First-principles data

crystal; space group; case; theory; result
Cd3 Co1; I4/mmm; -; r2SCAN+rVV10; "largest atomic magnetic moment 1.86 μB; magnetisation μ0M 0.00 T; absolute spin polarisation at the Fermi level 0.00 %; energy gain of the FM state over the most stable alternative spin configuration -5 meV per magnetic atom"
Ag3 F1 S1; P1; -; r2SCAN+rVV10; heat of formation -0.6 eV/atom
Hf2Sn; P63/mmc; (0001) surface; DFT-r2SCAN; surface energy σ 1.7 J/m^2
Au2 Nb1; I4/mmm; -; DFT-r2SCAN; "rigidity modulus 49 GPa; E 133 GPa"
LaZr2Pt; P42/n; -; DFT-r2SCAN; average volume per atom 25 Å3/atom
Rb2Pb2O3; I213; -; G₀W₀@r2SCAN (with r2SCAN's spin-orbit coupling added); theoretical G₀W₀+SOC gap difference Eg(direct) − Eg(fundamental) 0.00 eV
WFe2Be; Fm-3m; -; DFT-r2SCAN; heat of formation 0.1 eV/atom
Al2 Ga1 P3; Cmc2₁; Si on the P site (Si_P); r2SCAN, against HSE06's band edges; "dopant acceptor level above the VBM 0.59 eV; distance of the deepest charge transition level from the closer band edge 0.59 eV"
KMo4S8; P-1; -; DFT-r2SCAN; heat of formation -1.0 eV/atom
Mg1 Mn1 O2; R-3m; ion: H, by: interstitial, directions: 1; r2SCAN+U (on a learned potential's structures, which DFT didn't relax again where its forces were small, with any size correction from that potential's own relaxations); migration energy Em of H_i along the easiest route 0.26 eV
Ge2 Ir1 Ni1; P2₁; (100) slab; RPA, on RPBE's structures; adsorption energy ΔE_ads of H at the random-phase approximation (RPA) level 0.00 eV
Ge12 Si5; Fd-3m; -; DFT-HSE06; average volume per atom 25 Å3/atom
C2 N2 Si3 Zn1; P-4m2; (001) slab; DFT-r2SCAN; surface energy σ 2.5 J/m^2
Br36 Hf5 Mg6 Pd1; P321; -; HSEsol; total magnetic moment per atom 0.0 μB per atom
Cu3 Mn2 Pt2; C2/m; -; DFT-r2SCAN; average volume per atom 14 Å3/atom
Ba1 Ga2 Se4; I422; -; r2SCAN+rVV10; heat of formation -1.3 eV/atom
In1 Sc1 Se2; R-3m; -; G₀W₀@r2SCAN (with r2SCAN's spin-orbit coupling added); "theoretical minimum direct band gap (G0W0+SOC) 1.77 eV; theoretical G₀W₀+SOC gap difference Eg(direct) − Eg(fundamental) 0.88 eV"
K1 Mo2 Na1 O10 W1; P2₁2₁2₁; -; r2SCAN+U+rVV10; average volume per atom 14 Å3/atom
Ni6 O9 V2; R-3; -; DFT-HSE06; average volume per atom 10 Å3/atom
Hf1 Se4 Sn1; Pmc2₁; -; r2SCAN+rVV10; average volume per atom 26 Å3/atom
Al8 Co1 Fe2; C2/m; (010) slab; DFT-r2SCAN; surface energy σ 1.5 J/m^2
As4 Cd1 In4 Te1; P-3m1; (0001) slab; r2SCAN+rVV10; surface energy σ 0.3 J/m^2
Ba6 Cs1 O21 Zr7; R-3; -; DFT-r2SCAN; total magnetic moment per atom 0.0 μB per atom
AlTi₄N₃ MAX phase; -; (20-23) slab; DFT-r2SCAN; surface energy σ 2.2 J/m^2